Compound & Space group & Case & Theory & Remark & Computed smallest direct gap [eV] & measured \\
\hline
potassium aluminum tantalum chloride (K$_{4}$AlTaCl$_{12}$) & R$\bar{3}$m, No. 166 & - & HSE06@PBE & - & 2.853 & - \\
aluminum nitride (AlN) & - & lattice fixed to that of GaN & PBEsol0 & - & 5.278 & unstrained AlN (wurtzite, P63mc): band gap = 6.2 eV (300 K, direct) \\
BrCsGeI$_{2}$ & Cm, No. 8 & - & GGA-PBE & - & 1.301 & - \\
PbZnO2 & P4mm & +2.4% uniaxial strain along [110] & HSE06@PBE & - & 3.008 & - \\
HfO2 & - & sheet & HSE06@PBE & - & 5.169 & - \\
B$_{2}$NP & P3m1, No. 156 & (11$\bar{2}$0)-plane biaxial strain: +2%, cell clamped out of plane & r²SCAN & - & 0.765 & - \\
ordered AlSb$_{0.25}$As$_{0.75}$ & P$\bar{4}$3m, No. 215 & ε$_{biax}$ = +1.5% in the (001) plane & GGA-PBEsol & - & 0.569 & - \\
GeSi2N4 & R3m & at 7.5 GPa & HSE06@PBE & - & 4.171 & - \\
potassium silver sulfide (K$_{5}$AgS$_{3}$) & P$\bar{6}$2m, No. 189 & - & HSE06@PBE & - & 2.198 & - \\
AlAs$_{2}$Ga$_{3}$P$_{2}$ & Amm2, No. 38 & -1.2% [010] uniaxial strain & HSE06@PBE & - & 1.792 & - \\
InAlO3 & P63/mmc & +2% biaxial strain in the (10-10) plane, other dimensions held & r²SCAN & - & 3.035 & - \\
ordered Cd$_{0.5}$Zn$_{0.5}$O & P3m1, No. 156 & - & GGA-PBE & doubtful: the gap is so narrow that the bands may be crossed or inverted & 0.070 & - \\